First-principles data

GeRu4Si3 [R3, #146]; SevenNet-0 (machine-learned potential); frequency of the lowest Γ-point optical mode (negative values denote imaginary frequencies): 77.29 1/cm